First-principles data

[PBEsol ΔSCF on r²SCAN+rVV10 geometries] bare Ge(100), with buckled dimers (p(2×2)), surface Ge atom (bonded to 3 Ge, and to N of the adsorbate; 0.4 Å below the adsorbate-free surface's top heavy atom) beside intact adsorbed SiMe3(NHSiMe3), coverage 0.78 per nm² (remark: its lab check passed, but had no case like this; a 3p hole stands in for the 3d one): binding energy Eb of the germanium 3d5/2 level with respect to the vacuum level of the surface without adsorbates (calibrated to one measured line) = 34.20 eV, germanium 3d5/2 core-electron binding energy shift (ΔCEBE) from the same level in the substrate = 0.38 eV